At the mBEEF level, trigonal ordered Ge0.25Si0.75 (No. 156) ((0001) biaxial strain, ε = -2.4%) shows a strain energy of 20.08 meV atom⁻¹ and a mean biaxial stress (tension positive) of -6.640 GPa.
At the PET-OMat-S (machine-learned potential) level, trigonal ordered Ga1.5Al0.5NP (No. 156) (+1.5% [11-20] uniaxial strain, lateral dimensions fixed) shows a strain energy of 1.717 meV atom⁻¹ and an axial stress under uniaxial loading (tensile positive) of 2.312 GPa.
According to PBEsol, 2H-ScCuO2 (P63/mmc) (-3% uniaxial strain along [1-100], other dimensions held) has a strain energy of 7.991 meV atom⁻¹ and an axial stress under uniaxial loading (tensile positive) of -6.936 GPa.
According to PET-OMAD-S (machine-learned potential), Si2CGe (P63mc) (-0.75% biaxial strain in the (0001) plane) has a strain energy of 1.019 meV atom⁻¹ and a mean biaxial stress (tension positive) of -1.458 GPa.
According to HSE06, orthorhombic copper germanium selenide (No. 44) ((010) biaxial strain, ε = +1%) has a strain energy of 1.631 meV atom⁻¹ and a mean biaxial stress (tension positive) of 1.178 GPa.
At the r2SCAN level, trigonal ordered In0.25Al0.75N (No. 156) ((0001) in-plane biaxial strain of +2.4%, no out-of-plane cell relaxation) shows a strain energy of 17.45 meV atom⁻¹ and a mean biaxial stress (tension positive) of 9.777 GPa.
At the HSE06 level, orthorhombic SnGe5 (No. 44) ((010) biaxial strain, ε = +4.5%) shows a strain energy of 43.36 meV atom⁻¹ and a mean biaxial stress (tension positive) of 5.755 GPa.
At the WC level, Ruddlesden-Popper Ba2ZrO4 (I4/mmm) (+4.5% shear strain between [110] and [001]) shows a strain energy of 5.058 meV atom⁻¹ and a shear stress of 2.170 GPa.
At the MACE-MPA-0 (machine-learned potential) level, orthorhombic AlBP2 (No. 31) (+0.8% [001] uniaxial strain) shows a strain energy of 0.389 meV atom⁻¹ and an axial stress under uniaxial loading (tensile positive) of 0.966 GPa.
According to r2SCAN, monoclinic Ba2AgAuO4 (No. 12) ([100]–[001] shear strain: +3.38%) has a strain energy of 2.217 meV atom⁻¹ and a shear stress of 1.172 GPa.
At the SCAN+rVV10 level, monoclinic TaPtSe3Te (No. 8) ((100) biaxial strain, ε = -3.6%) shows a strain energy of 26.76 meV atom⁻¹ and a mean biaxial stress (tension positive) of -5.103 GPa.
At the r2SCAN level, rhombohedral Sc2YAl2N5 (No. 160) ((0001) biaxial strain, ε = +3%) shows a strain energy of 28.99 meV atom⁻¹ and a mean biaxial stress (tension positive) of 13.66 GPa.
At the MS2 level, tetragonal ordered In0.25Ga0.5Al0.25P (No. 111) ((001) biaxial strain, ε = +1%) shows a strain energy of 1.634 meV atom⁻¹ and a mean biaxial stress (tension positive) of 1.248 GPa.
At the PET-OMAD-S (machine-learned potential) level, orthorhombic SnPbGe2 (No. 26) ((001) biaxial strain, ε = +0.8%) shows a strain energy of 1.065 meV atom⁻¹ and a mean biaxial stress (tension positive) of 0.712 GPa.
At the LDA level, trigonal SnBi4S7 (No. 164) (+2.4% [11-20] uniaxial strain) shows a strain energy of 3.241 meV atom⁻¹ and an axial stress under uniaxial loading (tensile positive) of 1.788 GPa.
At the r²SCAN+D4+SOC level, α-arsenic telluride (No. 12) ((001) biaxial strain, ε = -1%) shows a strain energy of 1.096 meV atom⁻¹ and a mean biaxial stress (tension positive) of -0.610 GPa.
According to PBEsol, trigonal ordered In0.5Al0.5Sb (No. 156) ((0001) biaxial strain, ε = -0.75%) has a strain energy of 1.176 meV atom⁻¹ and a mean biaxial stress (tension positive) of -0.800 GPa.
According to LDA, Sr2ZnTe2F2 (P-4m2) (+3.6% biaxial strain in the (100) plane, other dimensions held) has a strain energy of 21.90 meV atom⁻¹ and a mean biaxial stress (tension positive) of 3.966 GPa.
At the PBEsol level, rhombohedral ordered Mg0.8Zn0.2O (No. 166) ((0001) biaxial strain, ε = -0.8%) shows a strain energy of 1.604 meV atom⁻¹ and a mean biaxial stress (tension positive) of -3.145 GPa.
According to PBEsol+SOC, monoclinic yttrium pyrogermanate (No. 12) ((001) biaxial strain, ε = +2%) has a strain energy of 5.904 meV atom⁻¹ and a mean biaxial stress (tension positive) of 3.336 GPa.
According to OFR2, trigonal ordered Sc0.5Al0.5N (No. 156) ((11-20) biaxial strain, ε = +2%) has a strain energy of 7.464 meV atom⁻¹ and a mean biaxial stress (tension positive) of 5.180 GPa.
According to r2SCAN, tetragonal ordered Mg0.2Cd0.8O (No. 82) (-1.5% [001] uniaxial strain) has a strain energy of 0.292 meV atom⁻¹ and an axial stress under uniaxial loading (tensile positive) of -0.389 GPa.
At the r2SCAN level, half-Heusler niobium iron antimonide ((001) biaxial strain, ε = -3%) shows a strain energy of 40.87 meV atom⁻¹ and a mean biaxial stress (tension positive) of -12.97 GPa.
At the WC level, WN2 (P-6m2) (-1.2% biaxial strain in the (10-10) plane) shows a strain energy of 7.807 meV atom⁻¹ and a mean biaxial stress (tension positive) of -11.01 GPa.
According to MACE-MPA-0 (machine-learned potential), orthorhombic Ba2Au2Sn (No. 71) ((100) biaxial strain, ε = +3%) has a strain energy of 8.874 meV atom⁻¹ and a mean biaxial stress (tension positive) of 1.428 GPa.
At the HSE12 level, Mg3Cu2In (P4/mmm) (+1.5% biaxial strain in the (001) plane) (remark: doubtful: this method may have relaxed the cell to another structure than the given one) shows a strain energy of 2.947 meV atom⁻¹ and a mean biaxial stress (tension positive) of 1.410 GPa.
According to optPBE-vdW, orthorhombic BeCdSeTe (No. 25) ((100) biaxial strain, ε = +1.5%) has a strain energy of 3.440 meV atom⁻¹ and a mean biaxial stress (tension positive) of 1.460 GPa.
According to LDA+SOC, cubic ordered Ba0.25Sr0.75O (No. 221) ((001) biaxial strain, ε = +2%) has a strain energy of 8.388 meV atom⁻¹ and a mean biaxial stress (tension positive) of 3.690 GPa.
At the PBEsol level, orthorhombic IrPdO4 (No. 65) ((001) biaxial strain, ε = +1.5%) (remark: doubtful) shows a strain energy of 4.806 meV atom⁻¹ and a mean biaxial stress (tension positive) of 4.526 GPa.
At the PET-OMat-S (machine-learned potential) level, orthorhombic alumina (No. 36) ((001) biaxial strain, ε = +1%) shows a strain energy of 2.264 meV atom⁻¹ and a mean biaxial stress (tension positive) of 2.550 GPa.
According to r2SCAN, NiPdAg2O4 (P2/m) (-1% biaxial strain in the (001) plane) has a strain energy of 1.434 meV atom⁻¹ and a mean biaxial stress (tension positive) of -1.844 GPa.
At the PET-OMat-S (machine-learned potential) level, rock-salt indium arsenide ((001) biaxial strain, ε = +1%) shows a strain energy of 1.936 meV atom⁻¹ and a mean biaxial stress (tension positive) of 1.299 GPa.